Simulation summary

HoH2 (holmium dihydride) (Fm-3m, no. 225), (110)-oriented surface, outermost layer HoH2, subsurface HoH2
functional: r2SCAN
outward relaxation of surface Ho atoms relative to the slab center: -0.20 Å
outward relaxation of surface H atoms relative to the slab center: 0.08 Å

C7H6NNaO3S2 (P212121), (001) surface, ending in H over CH
functional: r²SCAN+rVV10
outward relaxation of surface H atoms relative to the slab center: 0.05 Å

(101)-oriented Al4Nb2Y surface (I4/mmm, no. 139), outermost layer half a layer of Y, subsurface Nb
functional: r2SCAN
outward relaxation of surface Y atoms relative to the slab center: -0.27 Å

YCo2Si (Cmcm), (100) surface, ending in YCo2Si over YCo2Si
functional: r2SCAN
outward relaxation of surface Y atoms relative to the slab center: -0.07 Å
outward relaxation of surface Si atoms relative to the slab center: 0.04 Å

Y3Zn4Si4 (Immm), (010) surface, ending in Y3Zn4Si4 over Y3Zn4Si4
functional: r2SCAN
outward relaxation of surface Si atoms relative to the slab center: 0.02 Å

(001)-oriented AgBaGe2In surface (I-4m2, no. 119), outermost layer half a layer of Ba, subsurface Ge
functional: r2SCAN
outward relaxation of surface Ba atoms relative to the slab center: -0.21 Å

CuCrO2 (cuprous chromite) (P63/mmc, no. 194), (10-10)-oriented surface, outermost layer CuO2, subsurface 2 Cr
functional: r²SCAN+U
outward relaxation of surface O atoms relative to the slab center: -0.07 Å
outward relaxation of surface Cu atoms relative to the slab center: -0.14 Å

(100)-oriented Ba2NaO6Os surface (Fm-3m, no. 225), outermost layer half a layer of Ba, subsurface O
functional: r2SCAN
outward relaxation of surface Ba atoms relative to the slab center: -0.46 Å

(010)-oriented F10NbSb surface (P-1, no. 2), outermost layer F, subsurface F and F
functional: r²SCAN+rVV10
outward relaxation of surface F atoms relative to the slab center: 0.04 Å

alpha-YSF (P4/nmm), (100) surface, ending in YSF over YSF
functional: r2SCAN
outward relaxation of surface Y atoms relative to the slab center: -0.08 Å
outward relaxation of surface S atoms relative to the slab center: 0.07 Å
outward relaxation of surface F atoms relative to the slab center: 0.90 Å

HfS3 (hafnium trisulfide) (Cmcm, no. 63), (130)-oriented surface, outermost layer S, subsurface S and HfS
functional: r²SCAN+rVV10
outward relaxation of surface S atoms relative to the slab center: 0.03 Å

(103)-oriented Au2Ge2Nd surface (I4/mmm, no. 139), outermost layer Au, subsurface Ge
functional: r2SCAN
outward relaxation of surface Au atoms relative to the slab center: -0.42 Å

Tl3AsO4 (P63), (13-40) surface, ending in half a plane of Tl2O2 over 2 Tl, AsO3, half a plane of Tl2O2 and 2 Tl
functional: r2SCAN
outward relaxation of surface O atoms relative to the slab center: -0.13 Å
outward relaxation of surface Tl atoms relative to the slab center: -0.17 Å

Sc3ZnN (Pm-3m), (111) surface, ending in half a plane of N over Sc3Zn
functional: r2SCAN
outward relaxation of surface N atoms relative to the slab center: -0.36 Å

(10-11)-oriented BiSbY2 surface (R-3m, no. 166), outermost layer half a layer of Sb, subsurface Y
functional: r²SCAN+rVV10
outward relaxation of surface Sb atoms relative to the slab center: 0.02 Å

(001)-oriented CdHK2S4Sb surface (P-1, no. 2), outermost layer H, subsurface S, K and Cd
functional: r²SCAN+rVV10
outward relaxation of surface H atoms relative to the slab center: -0.08 Å

(110)-oriented HfSi2Zr2 surface (P4/mbm, no. 127), outermost layer half a layer of Hf, subsurface Zr
functional: r2SCAN
outward relaxation of surface Hf atoms relative to the slab center: -0.15 Å

(011)-oriented CaO5Si2 surface (P-1, no. 2), outermost layer Si, subsurface O
functional: r2SCAN
outward relaxation of surface Si atoms relative to the slab center: -1.46 Å

(100)-oriented Ga2La3Rh4Si2 surface (Immm, no. 71), outermost layer Ga2La3Rh4Si2, subsurface Ga2La3Rh4Si2
functional: r2SCAN
outward relaxation of surface La atoms relative to the slab center: -0.10 Å
outward relaxation of surface Ga atoms relative to the slab center: 0.23 Å
outward relaxation of surface Si atoms relative to the slab center: -0.03 Å

Cu2MgV2O8 (P21/c), (001) surface, ending in O over Mg
functional: r2SCAN
outward relaxation of surface O atoms relative to the slab center: -0.15 Å

(130)-oriented CuLaSe3Sr surface (Cmcm, no. 63), outermost layer Cu, subsurface SrSe
functional: r²SCAN+rVV10
outward relaxation of surface Cu atoms relative to the slab center: -0.53 Å

(011)-oriented Cs3MnO3 surface (P-1, no. 2), outermost layer Cs, subsurface Cs and Cs
functional: r²SCAN+U
remark: The ionisation energy lies outside the usual range, so it may be wrong
outward relaxation of surface Cs atoms relative to the slab center: 0.00 Å

(010)-oriented CS2Sc3 surface (Immm, no. 71), outermost layer CS2Sc3, subsurface CS2Sc3
functional: r2SCAN
outward relaxation of surface C atoms relative to the slab center: -0.20 Å
outward relaxation of surface S atoms relative to the slab center: 0.17 Å

(10-10)-oriented GeMn2 surface (P-62m, no. 189), outermost layer Mn, subsurface Ge, Mn and GeMn2
functional: r2SCAN
outward relaxation of surface Mn atoms relative to the slab center: -0.13 Å

Nb5N6 (P63/mcm), (10-12) surface, ending in N over Nb, N and Nb
functional: r2SCAN
outward relaxation of surface N atoms relative to the slab center: -0.05 Å

(001)-oriented β-YF3-type ytterbium fluoride surface, outermost layer 2 F, subsurface F
functional: r2SCAN
outward relaxation of surface F atoms relative to the slab center: 0.32 Å

(010)-oriented wurtzite-derived Mg2N3Sb surface, outermost layer Mg2N3Sb, subsurface Mg2N3Sb
functional: r2SCAN
outward relaxation of surface Sb atoms relative to the slab center: -0.23 Å
outward relaxation of surface N atoms relative to the slab center: -0.06 Å
outward relaxation of surface Mg atoms relative to the slab center: -0.22 Å

(101)-oriented Au4V surface (I4/m, no. 87), outermost layer Au, subsurface Au and V
functional: r2SCAN
outward relaxation of surface Au atoms relative to the slab center: -0.07 Å

(010)-oriented Se4Sn3Sr surface (Cmmm, no. 65), outermost layer half a layer of Sn2Se2, subsurface SrSnSe2
functional: r²SCAN+rVV10
outward relaxation of surface Sn atoms relative to the slab center: -0.45 Å
outward relaxation of surface Se atoms relative to the slab center: -0.06 Å

(001)-oriented Cu3SbSe4 surface (I-42m, no. 121), outermost layer half a layer of Cu, subsurface 2 Se
functional: r2SCAN
outward relaxation of surface Cu atoms relative to the slab center: -1.19 Å

TmPtAl (Pnma), (101) surface, ending in TmPt over Tm
functional: r2SCAN
outward relaxation of surface Pt atoms relative to the slab center: -0.26 Å
outward relaxation of surface Tm atoms relative to the slab center: -0.08 Å

(0001)-oriented As3FO12Sr5 surface (P63/m, no. 176), outermost layer half a layer of Sr, subsurface 3 O
functional: r2SCAN
outward relaxation of surface Sr atoms relative to the slab center: -0.27 Å